{"formula": "Co3Si(20-21) slab", "sg": "P63/mmc, No. 194", "xc": "DFT-r2SCAN", "workfunction [eV]": 4.58}
{"formula": "CrB-type HfNi(010) slab", "case": "no spin", "xc": "DFT-r2SCAN", "workfunction [eV]": 3.97}
{"formula": "Ti9O2N4(11-26) slab", "sg": "P-3c1, No. 165", "xc": "DFT-r2SCAN", "workfunction [eV]": 3.06}
{"formula": "Te3Se(111) slab", "sg": "C2/m, No. 12", "xc": "r2SCAN+rVV10", "workfunction [eV]": 4.63}
{"formula": "Zr5ZnSn3", "sg": "P63/mcm", "case": "(10-10) surface", "xc": "DFT-r2SCAN", "workfunction [eV]": 4.36}
{"formula": "HfVMo(013) slab", "sg": "Imma, No. 74", "xc": "DFT-r2SCAN", "workfunction [eV]": 3.91}
{"formula": "Mg3Ni7As4(100) slab", "sg": "C2/m, No. 12", "case": "no spin", "xc": "DFT-r2SCAN", "workfunction [eV]": 4.38}
{"formula": "hexagonal Mg2Ni(20-21) slab", "case": "no spin", "xc": "DFT-r2SCAN", "workfunction [eV]": 3.70}
{"formula": "DyZnGa(10-13) slab", "sg": "P63/mmc, No. 194", "xc": "DFT-r2SCAN", "workfunction [eV]": 3.53}
{"formula": "ZrNb7", "sg": "R-3m", "case": "(01-15) surface", "xc": "DFT-r2SCAN", "workfunction [eV]": 3.85}
{"formula": "Pd4Au4Cd(211) slab", "sg": "I4/mmm, No. 139", "xc": "DFT-r2SCAN", "workfunction [eV]": 4.92}
{"formula": "CuAl2-type Ta2Ni(001) slab", "case": "no spin", "xc": "DFT-r2SCAN", "workfunction [eV]": 4.33}